Calculated properties

ZnRhZr₂ (P4/mmm) by DFT (r2SCAN) -> energy of formation -0.5 eV per atom
Ti2CBi (R-3m) by DFT (r2SCAN) -> energy of formation -0.6 eV per atom
K2Na3Pb (R-3m) by DFT (r2SCAN) -> energy of formation -0.1 eV per atom
C₄H₈CuN₂O₄ (P2₁/c) by r²SCAN+rVV10 -> energy of formation -0.6 eV per atom
SnMgSr (P6₃/mmc) by DFT (r2SCAN) -> energy of formation -0.6 eV per atom
PrAuAl (Pnma) by DFT (r2SCAN) -> energy of formation -0.8 eV per atom
AlNi₈Ge₂ (C2/m) by DFT (r2SCAN) -> energy of formation -0.2 eV per atom
RhPd2Sn4 (C2/m) by DFT (r2SCAN) -> energy of formation -0.4 eV per atom